Crystal & Space group & Functional & Remark & Relative energy vs. P4212 ordering [meV atom⁻¹] \\
\hline
tetragonal MoReO$_6$ & P4/nmm & PBE & doubtful: it includes the strain energy of another functional's geometry & -13.21 \\